We ran GAM on Bi<sub>2</sub>PbS<sub>4</sub> [R-3m] (remark: doubtful: it includes the strain energy of another functional's geometry) and found that its formation energy is -0.28 eV/atom.
When RhPt5Ru4 [P4/mmm] is calculated with HSE06, the formation energy is 0.08 eV/atom.
When V4Mo3Ni [P4/mmm] is calculated with PET-OMat-S (machine-learned potential), the formation energy is -0.09 eV/atom.
We ran r2SCAN on BiCa<sub>2</sub>HfO<sub>6</sub> [P2<sub>1</sub>/c] (remark: doubtful: it includes the strain energy of another functional's geometry) and found that its formation energy is -2.83 eV/atom.
When Ag<sub>7</sub>AuIn<sub>2</sub>Sb [Cm] is calculated with WC (remark: doubtful: it includes the strain energy of another functional's geometry), the formation energy is -0.02 eV/atom.
We ran PET-OMAD-S+D3(BJ) (machine-learned potential) on As<sub>2</sub>Bi<sub>6</sub>Sc<sub>3</sub>Y<sub>5</sub> [R-3m] and found that its formation energy is -0.99 eV/atom.
We ran PBEsol on Hg<sub>6</sub>SSe<sub>4</sub>Te [C222] and found that its formation energy is -0.18 eV/atom.
When AuCd<sub>2</sub>LaTe<sub>4</sub> [P2/m] is calculated with HSE06 (remark: doubtful: it includes the strain energy of another functional's geometry), the formation energy is -0.67 eV/atom.
When Co<sub>2</sub>IrMn<sub>3</sub>Si<sub>6</sub> [C2/m] is calculated with SevenNet-0 (machine-learned potential), the formation energy is -0.40 eV/atom.
We ran RPA@r²SCAN on LiRbS<sub>2</sub>Zn [I-4m2] (remark: doubtful: it includes the strain energy of another functional's geometry) and found that its formation energy is -1.42 eV/atom.
When AgSbSr [P-6m2] is calculated with PBEsol, the formation energy is -0.74 eV/atom.
We ran PBEsol on NiGeO3 [Cmcm] and found that its formation energy is -1.14 eV/atom.
We ran optB86b-vdW on BiBr<sub>6</sub>InNa<sub>2</sub> [R3] (remark: doubtful: it includes the strain energy of another functional's geometry) and found that its formation energy is -1.30 eV/atom.
When Cs6BiSbSe6 [R3m] is calculated with PBEsol, the formation energy is -0.91 eV/atom.
We ran PBEsol on CoCu8 [I4/mmm] and found that its formation energy is 0.08 eV/atom.
We ran LDA on AgCo [R-3m] (FM) (remark: doubtful: it includes the strain energy of another functional's geometry) and found that its formation energy is 0.48 eV/atom.
When ordered W<sub>0.25</sub>Mo<sub>0.75</sub>Se<sub>0.75</sub>Te<sub>1.25</sub> [P3m1] is calculated with rev-vdW-DF2, the formation energy is -0.34 eV/atom.
We ran PBEsol on CuLa<sub>2</sub>Pd [P4/mmm] and found that its formation energy is -0.38 eV/atom.
We ran r2SCAN on Ba<sub>4</sub>Se<sub>3</sub> [R-3m] and found that its formation energy is -2.01 eV/atom.
We ran r2SCAN on PdSe<sub>2</sub>Ti<sub>6</sub> [P-62m] and found that its formation energy is -0.71 eV/atom.
When Al<sub>5</sub>InN<sub>6</sub>Zr<sub>12</sub> [P-62m] is calculated with vdW-DF2 (remark: doubtful: it includes the strain energy of another functional's geometry), the formation energy is -1.03 eV/atom.
When CdCu<sub>2</sub>SiTe<sub>4</sub> [Aem2] is calculated with r2SCAN, the formation energy is -0.15 eV/atom.
We ran OFR2 on Au<sub>5</sub>Co [P4/mmm] and found that its formation energy is 0.08 eV/atom.
We ran r²SCAN+rVV10 on Ge<sub>5</sub>Te<sub>6</sub> [R-3m] and found that its formation energy is -0.04 eV/atom.